DFT results

According to DFT (r2SCAN), a Mn1 Pd5(010) slab (Cmmm, #65) has a surface energy of 1.63 J m⁻².
At the DFT (r2SCAN) level, Ga1 Lu1 Pd1 (P-62m, #189) shows a bulk modulus B of 111 GPa.